Compound & Symmetry & Case & Functional & Remark & Result \\
\hline
IrAgS$_2$ & R$\bar{3}$m & - & r²SCAN & - & unit-cell edge length a 3.577 Å; c 21.29 Å; density 7.690 g/cc; average nearest-neighbour interatomic distance 2.375 Å \\
Al$_2$BP$_3$ & P3m1 & (0001) plane strained biaxially by -1% & HSE & - & calculated E$_g$^dir 2.221 eV \\
CoNbSi & F$\bar{4}$3m & uniaxial strain ε = +1.5% along [111] & PBEsol+DMFT & - & largest screened d-shell local moment in the paramagnetic phase 0.042 μB; largest instantaneous d-shell magnetic moment 1.717 μB \\
AuBa$_4$LiC$_2$O$_{10}$ & I$\bar{4}$2m & - & r²SCAN+D3(BJ) & - & directional harmonic mean hole mass ⟨1/m$_h$*⟩⁻¹ 4.569 mₑ \\
ZnCdMgO$_3$ & R3m & - & HSEsol & without LO-TO splitting & highest optical phonon frequency at Γ 602 cm-1 \\
IrRu$_3$GeSi$_3$ & R3 & - & GGA-PBEsol & - & calculated E$_g$ 0.0 eV \\
vanadium diselenide & P6$_3$mc & - & rVV10 & without LO-TO splitting & highest optical phonon frequency at Γ 318 cm-1 \\
Hg$_2$CdS$_3$ & Cc & - & r²SCAN & - & unit-cell edge length a 7.238 Å; b-axis lattice constant 12.54 Å; c 7.245 Å; density 6.538 g/cc; average nearest-neighbour interatomic distance 2.551 Å; conventional-cell β 109.5 ° \\
AlAu$_3$In$_3$As$_7$ & R3m & - & r²SCAN & - & average volume per atom 26 Å³/atom \\
Pd1 Sb2 Zn1 & P$\bar{3}$m1, trigonal & - & GGA-PBEsol & - & average volume per atom 21 Å³/atom \\
L12 Rh$_3$Ti & - & - & PET-OMAD-S (machine-learned potential) & - & lowest zone-center optical phonon frequency (negative if imaginary) 169.0 cm-1 \\
Ti$_3$Ta$_2$CN$_4$ & P3m1 & - & r²SCAN & - & formation energy per atom -1.2 eV per atom \\